First-principles data

TiMo$_2$Si$_6$ in C222 was studied in hybrid DFT (HSE06), where its atomic volume equals 13.4 Å3/atom.
Within AM05, Rb$_2$Al$_2$SeS$_3$ in Pm (remark: doubtful: it includes the strain energy of another functional's geometry) is found to have a RbAlS$_2$–RbAlSe$_2$ mixing energy (Ama2 endmembers as reference) of -1.643 meV per atom.
Within mBEEF, a neutral Te vacancy in Hg4SSeTe2 in I-42m (32-atom cell) is found to have a computed HOMO-LUMO gap of 0.066 eV.
Si substituting for Sb in CdInSbTe in R3m (1 in 7) was studied in DFT (LDA), where its computed HOMO-LUMO gap equals 0.000 eV.
Within PBEsol+U, a (100)-oriented surface of NbVO$_5$ in P4/nmm (film 6.8 angstroms in thickness) is found to have a conduction band minimum below the vacuum level of 4.91 eV.
A (101)-oriented surface of W$_4$Rh$_5$Zn in P4/mmm (film 8.2 angstroms in thickness) was studied in DFT (r2SCAN), where its surface energy per unit area equals 3.00 J/m^2.
Within DFT (r2SCAN), Ba$_3$RaF$_8$ in Pm$\bar{3}$m is found to have a hole effective mass (harmonic mean over directions) of 3.036 mₑ, a Voigt–Reuss–Hill shear modulus of 24.68 GPa, a polycrystalline Young's modulus (Hill) of 65.05 GPa, a RaF$_2$–BaF$_2$ mixing energy (Fm$\bar{3}$m endmembers as reference) of 2.537 meV per atom, a Hill-averaged Poisson ratio of 0.318 and a polycrystalline longitudinal sound velocity of 4.141 km s⁻¹.
A sheet of In4Se3S was studied in DFT (PBEsol) (remark: doubtful: the cell and its end members may not have kept one structure), where its alloy formation energy referenced to the corresponding InSe and InS sheets equals 2.469 meV per atom.
Within PET-MAD-S 1.6 (machine-learned potential), Sc$_5$GeTe$_5$ in C2/m (remark: without LO-TO splitting) is found to have a top zone-centre optical mode of 233 cm⁻¹.
A neutral Ga vacancy (next to 2 N) in Ga$_4$NAs$_3$ in Amm2 (32-site supercell, all Δμ = 0 relative to the elemental phases) was studied in DFT (PBEsol), where its defect formation enthalpy ΔH$_f$ equals 1.47 eV.
Within hybrid DFT (HSE06), a (11$\bar{2}$0)-oriented surface of Cr$_2$TaNbC$_4$ in R$\bar{3}$m (film 7.7 angstroms in thickness) is found to have a net spin moment of 0.62 Bohr magnetons per atom.
Within N12, a neutral Si interstitial in Sr$_2$Pt$_4$Al$_3$Si in C222 (30-site supercell, all Δμ = 0 relative to the elemental phases) (remark: doubtful: it includes the strain energy of another functional's geometry) is found to have a defect formation enthalpy ΔH$_f$ of 1.24 eV.